Computed values

When ordered AuRhGeSe₃.₅S₀.₅ (space group Cm) is calculated with HSE06 hybrid DFT, the alloy formation enthalpy from the Imma parent compounds AuRhGeS₄ and AuRhGeSe₄ is 5.621 meV/atom.
We ran r2SCAN meta-GGA on zinc orthostannate (space group Cmmm) and found that its a-axis lattice constant is 5.707 angstrom, its lattice parameter b is 8.933 angstrom and its unit cell dimension c is 3.230 angstrom.
We ran PET-OMat-S+D3(BJ) (machine-learned potential) on Se_Cl (2-fold site) in NbCl₃I (space group C2/m) (sublattice concentration 1/18) and found that its substitution energy E_sub is 1.50 eV.
When BaCaCdPBi (space group Cmc2₁) is calculated with DFT (PBEsol), the formation energy per atom is -0.85 eV per atom.
We ran SG4 on neutral v_Ga in Ga₄Zn₃Ba (space group P4/mmm) (32 atoms per supercell) and found that its DOS near E_F (about ±0.4 eV) is 0.434 states/eV per atom.
When Si substituting for Al (next to 3 P and 1 Sb) in Al5PAsSb3 (space group R3m) (1 in 20) is calculated with DFT-LDA (remark: doubtful: the moment doesn't fit the electron count, so bands are partly filled on this k-mesh), the calculated occupied-unoccupied gap is 0.000 eV.
We ran PET-MAD-S 1.6 (machine-learned potential) on Sb_As in ordered ScP₀.₅As₀.₅ (space group P4/mmm) (sublattice concentration 1/8) and found that its substitution energy E_sub is 1.47 eV.
When the (001) surface plane of TaHfGe (space group I4/mmm) (film 14.6 angstroms in thickness) is calculated with DFT (PBEsol), the WF is 3.32 eV.